Calculated properties

| Compound | Space group | System | Method | Near-Fermi-level density of states (DOS, window half-width ≈ 0.2 eV) [states/eV per atom] |
|---|---|---|---|---|
| Sn<sub>4</sub>PdRhBa<sub>2</sub> | Amm2 | under 3 GPa | BEEF-vdW | 0.455 |